Calculated properties

crystal; system; theory; result
neutral complex [Ti(C3H6NO2)(OH)3(H2O)] in water; "distorted octahedral, singlet, ligand bound by 1 amine N and 1 carboxyl O; ligand, in any protonation state: L-alaninate"; B3LYP-D4/C-PCM with no outer waters; "O-H bond length of the most positive H 0.971 Å; zero-point energy 421.6 kJ/mol; coordination number of Ti 6"
neutral complex [MoOF(OH)2(H2O)2] in water; distorted octahedral geometry, doublet spin state; B3LYP-D4/C-PCM with no outer waters; "O-H bond length of the most positive H 0.973 Å; zero-point energy 211.9 kJ/mol; coordination number of Mo 6"